formula & system & method & remark & result \\
\hline
a-InGaZnO (In:Ga:Zn = 3:2:1) & O vacancy with one H 2.8 Å away (charge 0; as H on metal; the missing O was bonded to 1 In, 1 Ga and 2 Zn; the metals nearest to the vacant site are Ga at 2.0 Å, In at 2.0 Å, Zn at 2.2 Å, Zn at 2.5 Å and In at 3.6 Å) & LAK on r2SCAN geometries & not checked against measurements; a learned potential made the glass; it may ionize in a larger cell; this form is never the stable one in HSE06 & overall ESR hyperfine broadening from In, Ga and H nuclei (standard deviation σ) 208.7 mT; residual In, Ga and H hyperfine-induced ESR width without the dominant nucleus (SD of the full spectrum about its centre) 32.4 mT; spin participation number divided by the number of atoms in the cell (N ≈ 170) 0.060 \\
InGaZnO$_4$ (amorphous, low density, 4.75 g/cm³) & O vacancy holding one H (charge 0; as H on metal; the missing O was bonded to 1 In and 3 Zn; nearest metals Zn at 1.8 Å, Zn at 1.9 Å, In at 2.1 Å, Zn at 2.3 Å and Zn at 3.4 Å) & LAK on r2SCAN geometries & not checked against measurements; a learned potential made the glass; this form is never the stable one in HSE06 & overall ESR hyperfine broadening from In, Ga and H nuclei (standard deviation σ) 10.3 mT; residual In, Ga and H hyperfine-induced ESR width without the dominant nucleus (SD of the full spectrum about its centre) 6.8 mT; spin participation number divided by the number of atoms in the cell (N ≈ 170) 0.045 \\
a-InGaZnO (In:Ga:Zn = 1:1:2) & O vacancy with one H 3.1 Å away (charge 0; as H on metal; the missing O was bonded to 2 Ga and 1 Zn; the metals nearest to the vacant site are In at 1.9 Å, Zn at 2.2 Å, Ga at 2.7 Å, In at 3.0 Å and Ga at 3.1 Å) & LAK on r2SCAN geometries & not checked against measurements; a learned potential made the glass; it may ionize in a larger cell; this form is never the stable one in HSE06 & overall ESR hyperfine broadening from In, Ga and H nuclei (standard deviation σ) 427.5 mT; residual In, Ga and H hyperfine-induced ESR width without the dominant nucleus (SD of the full spectrum about its centre) 8.0 mT; spin participation number divided by the number of atoms in the cell (N ≈ 160) 0.040 \\
amorphous Ga2O3 & O vacancy holding one H (charge 0; as H on metal; the missing O was bonded to 3 Ga; nearest metals Ga at 1.9 Å, Ga at 2.1 Å, Ga at 2.3 Å, Ga at 3.1 Å and Ga at 3.1 Å) & HSE06 on r2SCAN geometries & not checked against measurements; a learned potential made the glass; this form is never the stable one in HSE06 & overall ESR hyperfine broadening from In, Ga and H nuclei (standard deviation σ) 153.8 mT; residual In, Ga and H hyperfine-induced ESR width without the dominant nucleus (SD of the full spectrum about its centre) 18.3 mT; spin participation number divided by the number of atoms in the cell (N ≈ 180) 0.026 \\
a-InGaZnO (In:Ga:Zn = 2:1:2) & O vacancy holding one H (charge 0; as H on metal; the missing O was bonded to 2 In and 1 Zn; nearest metals Zn at 1.8 Å, In at 2.2 Å, In at 2.3 Å, Zn at 2.9 Å and Ga at 3.5 Å) & HSE06 on r2SCAN geometries & not checked against measurements; a learned potential made the glass; it may ionize in a larger cell; this form is never the stable one in HSE06 & overall ESR hyperfine broadening from In, Ga and H nuclei (standard deviation σ) 271.6 mT; residual In, Ga and H hyperfine-induced ESR width without the dominant nucleus (SD of the full spectrum about its centre) 81.6 mT; spin participation number divided by the number of atoms in the cell (N ≈ 160) 0.045 \\
amorphous Ga-Zn-O with Ga:Zn = 1:5 & O vacancy holding one H (charge 0; as H on metal; the missing O was bonded to 4 Zn; nearest metals Zn at 1.9 Å, Zn at 2.0 Å, Zn at 2.1 Å, Zn at 2.4 Å and Zn at 3.6 Å) & HSE06 on r2SCAN geometries & not checked against measurements; a learned potential made the glass; this form is never the stable one in HSE06 & overall ESR hyperfine broadening from In, Ga and H nuclei (standard deviation σ) 1.3 mT; residual In, Ga and H hyperfine-induced ESR width without the dominant nucleus (SD of the full spectrum about its centre) 0.4 mT; spin participation number divided by the number of atoms in the cell (N ≈ 150) 0.043 \\
amorphous In-Ga-O with In:Ga = 1:5 & O vacancy holding one H (charge 0; as H on metal; the missing O was bonded to 1 In and 2 Ga; nearest metals Ga at 1.9 Å, In at 2.2 Å, Ga at 2.3 Å, Ga at 3.1 Å and Ga at 3.5 Å) & r2SCAN meta-GGA & not checked against measurements; a learned potential made the glass; this form is never the stable one in HSE06 & overall ESR hyperfine broadening from In, Ga and H nuclei (standard deviation σ) 382.2 mT; residual In, Ga and H hyperfine-induced ESR width without the dominant nucleus (SD of the full spectrum about its centre) 23.0 mT; spin participation number divided by the number of atoms in the cell (N ≈ 180) 0.039 \\
amorphous In-Ga-Zn oxide (In:Ga:Zn = 10:1:1) & O vacancy holding one H (charge 0; with one electron trapped on metals) & HSE06 on r2SCAN geometries & not checked against measurements; a learned potential made the glass; such forms are almost never the stable ones; most sites may ionize in a larger cell; some sites have a separate and much higher structure than the next lower charge's & second-moment width √M$_2$ of the whole EPR spectrum from In, Ga and H hyperfine couplings (mean value for 6 sites) 512.6 mT; standard deviation σ of the entire electron paramagnetic resonance spectrum due to indium, gallium and hydrogen hyperfine splittings, smallest of 6 sites 267.1 mT; standard deviation σ of the entire electron paramagnetic resonance spectrum due to indium, gallium and hydrogen hyperfine splittings, largest of 6 sites 716.5 mT; 1σ scatter over 6 sites in the square root of the second central moment of the full ESR spectrum from In, Ga and H hyperfine splittings 176.1 mT \\
a-InGaZnO (In:Ga:Zn = 1:4:1) & O vacancy (charge +1; the missing O was bonded to 2 Ga and 1 Zn; nearest metals Ga at 1.7 Å, Ga at 2.5 Å, Zn at 2.6 Å, Ga at 2.9 Å and Ga at 3.5 Å) & LAK on r2SCAN geometries & not checked against measurements; a learned potential made the glass; it may ionize in a larger cell; this form is never the stable one in HSE06 & overall ESR hyperfine broadening from In, Ga and H nuclei (standard deviation σ) 140.3 mT; residual In, Ga and H hyperfine-induced ESR width without the dominant nucleus (SD of the full spectrum about its centre) 16.5 mT; spin participation number divided by the number of atoms in the cell (N ≈ 170) 0.027 \\
a-InGaZnO (In:Ga:Zn = 1:1:4) & O vacancy with one H 2.2 Å away (charge 0; as H on metal; the missing O was bonded to 4 Zn; the metals nearest to the vacant site are Zn at 1.5 Å, Zn at 2.3 Å, Zn at 2.9 Å, Zn at 3.1 Å and Zn at 3.2 Å) & LAK on r2SCAN geometries & not checked against measurements; a learned potential made the glass; it may ionize in a larger cell; this form is never the stable one in HSE06 & overall ESR hyperfine broadening from In, Ga and H nuclei (standard deviation σ) 5.4 mT; residual In, Ga and H hyperfine-induced ESR width without the dominant nucleus (SD of the full spectrum about its centre) 4.6 mT; spin participation number divided by the number of atoms in the cell (N ≈ 160) 0.048 \\